crystal & space group & case & method & remark & formation enthalpy [eV] \\
\hline
ordered ZnS$_{0.5}$Se$_{0.5}$ & Cm & Se$_{\mathrm{i}}^{×}$ center, 24-atom supercell, elemental reference states & r²SCAN & doubtful: it includes the strain energy of another functional's geometry & 3.14 \\